DFT results

crystal; space group; case; method; defect formation energy [eV]
ZrPdTe₄; P-3m1; neutral Pd_Te (next to 3 Pd), 24-atom cell, from the pure elements; rev-vdW-DF2; 1.3